Computed values

r²SCAN gives Ag substituting for Al at the Σ5 (310)[001] symmetric tilt grain boundary in L12 Al3Sc (1.89 solute atoms/nm²) a minimum Ag-Al internuclear distance of 2.67 Å, a minimum Ag-Sc internuclear distance of 3.10 Å and a segregation-induced normal expansion of the grain boundary, relative to the undecorated boundary of -0.02 Å.